First-principles data

## gaseous CHF2Cl, name: chlorodifluoromethane
binary-encounter-Bethe (BEB) theory on Hartree-Fock orbitals with an ωB97M-V threshold results
remark: not checked against measurements
electron energy at the ionization cross section maximum: 96 eV

## gaseous GeH2Cl2, name: dichlorogermane
binary-encounter-Bethe (BEB) theory on Hartree-Fock orbitals with an ωB97M-V threshold results
remark: not checked against measurements
electron energy at the ionization cross section maximum: 68 eV

## gaseous C2F5CN, name: pentafluoropropionitrile
binary-encounter-Bethe (BEB) theory on Hartree-Fock orbitals with an ωB97M-V threshold results
remark: not checked against measurements; its ionization threshold is unsure
electron energy at the ionization cross section maximum: 118 eV

## gaseous n-C5H12, name: pentane
binary-encounter-Bethe (BEB) theory on Hartree-Fock orbitals with an ωB97M-V threshold results
remark: not checked against measurements
electron energy at the ionization cross section maximum: 75 eV

## gaseous triazole, name: 1,2,4-triazole
binary-encounter-Bethe (BEB) theory on Hartree-Fock orbitals with an ωB97M-V threshold results
remark: not checked against measurements
electron energy at the ionization cross section maximum: 85 eV

## gaseous CH2(SiCl3)2, name: bis(trichlorosilyl)methane
binary-encounter-Bethe (BEB) theory on Hartree-Fock orbitals with an ωB97M-V threshold results
remark: not checked against measurements
electron energy at the ionization cross section maximum: 72 eV

## gaseous NiPr2, name: diisopropylaminyl radical
binary-encounter-Bethe (BEB) theory on Hartree-Fock orbitals with an ωB97M-V threshold results
remark: not checked against measurements
electron energy at the ionization cross section maximum: 78 eV

## gaseous nBu, name: butyl radical
binary-encounter-Bethe (BEB) theory on Hartree-Fock orbitals with an ωB97M-V threshold results
remark: not checked against measurements
electron energy at the ionization cross section maximum: 74 eV

## gaseous AcOMe, name: methyl acetate
binary-encounter-Bethe (BEB) theory on Hartree-Fock orbitals with an ωB97M-V threshold results
remark: not checked against measurements
electron energy at the ionization cross section maximum: 88 eV

## gaseous SnH3Cl, name: chlorotrihydridotin
binary-encounter-Bethe (BEB) theory on Hartree-Fock orbitals with an ωB97M-V threshold results
remark: not checked against measurements
electron energy at the ionization cross section maximum: 62 eV

## gaseous COF2, name: carbonyl fluoride
binary-encounter-Bethe (BEB) theory on Hartree-Fock orbitals with an ωB97M-V threshold results
remark: not checked against measurements
electron energy at the ionization cross section maximum: 120 eV

## gaseous CH2(SiMe3)2, name: bis(trimethylsilyl)methane
binary-encounter-Bethe (BEB) theory on Hartree-Fock orbitals with an ωB97M-V threshold results
remark: not checked against measurements
electron energy at the ionization cross section maximum: 71 eV

## gaseous tBuF, name: tert-butyl fluoride
binary-encounter-Bethe (BEB) theory on Hartree-Fock orbitals with an ωB97M-V threshold results
remark: not checked against measurements
electron energy at the ionization cross section maximum: 84 eV

## gaseous C6F5, name: pentafluorophenyl radical
binary-encounter-Bethe (BEB) theory on Hartree-Fock orbitals with an ωB97M-V threshold results
remark: not checked against measurements; its ionization threshold is unsure
electron energy at the ionization cross section maximum: 107 eV

## gaseous (COF)2, name: oxalyl fluoride
binary-encounter-Bethe (BEB) theory on Hartree-Fock orbitals with an ωB97M-V threshold results
remark: not checked against measurements
electron energy at the ionization cross section maximum: 115 eV

## gaseous SnFCl, name: chlorofluorotin
binary-encounter-Bethe (BEB) theory on Hartree-Fock orbitals with an ωB97M-V threshold results
remark: not checked against measurements
electron energy at the ionization cross section maximum: 72 eV